First-principles data

| compound | space group | case | functional | remark | result |
|---|---|---|---|---|---|
| InGaZnO<sub>4</sub> in a low-density amorphous state at 5.24 g/cm³ | - | Zn atom (with a share of the trapped electrons; neighbours O at 1.95, 1.99 and 2.03 Å; nearest metal Ga at 2.47 Å; 1.5 Å from the defect) at an O vacancy holding one H (charge -1; as H on metal; the missing O was bonded to 2 Ga and 1 Zn; nearest metals Zn at 1.5 Å, Ga at 1.7 Å, Ga at 2.1 Å, In at 3.3 Å and In at 3.8 Å) | HSE06 ΔSCF on r²SCAN geometries | not checked against measurements; a learned potential made the glass; metals trap two of the electrons, and in HSE06 such forms are almost never as stable as charge +1; without the cell's charged background, about 0.2 eV higher per unit of positive charge | Zn 2p core-level binding energy shift relative to the Zn average in the defect-free film -0.49 eV |
| surface step CH3CH2C(O)CHCHCHC* + O* → CH3CH2C(O)CHCCHC* + OH* on the (0001) face of ruthenium | - | - | RPBE//rev-vdW-DF2 | - | activation barrier from reactants adsorbed at infinite separation 1.68 eV |
| aqueous cleavage of the Si-O bond of Si(OH)-O at a bridgehead of the cage Si(OSiH2O)3SiH (a cluster model of SiO2) by acid hydrolysis with H3O⁺ | - | 3 added explicit waters, c(etchant) = 1 mol/L, along the associative path | r²SCAN-D4/SMD//B3LYP-D4 | this method missed its lab check; probably too high, as the hydronium must stay beside the bond | Gibbs free energy of the reactant complex relative to the separated reactants at 25 °C 37.4 kJ mol⁻¹; ΔG‡(TS1) vs. separated reactants (Si–O formation + H transfer, 25 °C) 83.6 kJ mol⁻¹; free energy of intermediate 1 (adduct) at 25 °C with respect to the separated reactants 79.4 kJ mol⁻¹; G(TS2) − G(separated reactants) for H transfer at 25 °C 85.7 kJ mol⁻¹; Gibbs free energy change from the separated reactants to the second intermediate, an adduct, at 25 °C 83.2 kJ mol⁻¹; Gibbs free energy change from the isolated reactants to the third transition state (coupled Si-O cleavage and H transfer) at 25 °C 88.0 kJ mol⁻¹ |
| 4H-CSi | P6<sub>3</sub>mc, No. 186 | F<sub>C</sub>–O<sub>i</sub> center, 4H, q = +1, Cs symmetry | RPBE at r²SCAN's lattice | - | ⟨d(O–Si)⟩ over 2 Si neighbors of the defect O 1.647 Å; ⟨d(F–Si)⟩ over 2 Si neighbors of the defect F 1.766 Å |
| gas-phase dissociative ionization e⁻ + WOF4(NHMe2) → WOF3(NHMe2)⁺ + F + 2 e⁻ | - | - | PBE0-D3(BJ)//ωB97X-D3(BJ) | not checked against measurements | minimum energy thermochemically required for the reaction at 0 K 11.98 eV |
| reaction TaCl<sub>3</sub>(NH<sub>2</sub>)(g) + e⁻ → TaCl<sub>3</sub>(g) + NH<sub>2</sub>⁺(g) + 2e⁻ | - | - | PBE0-D3(BJ)//ωB97X-D3(BJ) | not checked against measurements; a ground state's spin is unsure | minimum energy thermochemically required for the reaction at 0 K 15.18 eV |
| the second transition state in the aqueous cleavage of the Ga-As bond of Ga(OH)2(H2O)-AsH2 (a cluster model of GaAs) by acid hydrolysis with H3O⁺ | - | 2 further explicit waters, etchant at 1 mol/L, hydrolysis; at this point: Ga-As breaks | ωB97M-V/SMD//B3LYP-D4 | - | WBI of the Ga–As bond to the leaving group 0.09; IAO-derived charge of the gallium center 1.40 e; charge of the departing As atom in the intrinsic atomic orbital basis 0.14 e |
| Ce-doped tetragonal ZrO<sub>2</sub> (P42/nmc) with 6.25% of the cation sites substituted | - | epitaxial constraint: polar phase (001), biaxial strain -2%, orientation of lowest energy for this phase, 1 SQS, Zr<sub>30</sub>Ce<sub>2</sub>O<sub>64</sub> | DFT (PBEsol) | the same calculation in r2SCAN+rVV10 missed its lab check | mean static relative permittivity at constant strain 40.0; out-of-plane static permittivity at fixed strain, fourfold axis in plane 51.5; lowest eigenvalue of the clamped static dielectric tensor 21.4; median principal value of the static relative permittivity tensor, constant strain 47.1; highest principal static relative permittivity at constant strain 51.5 |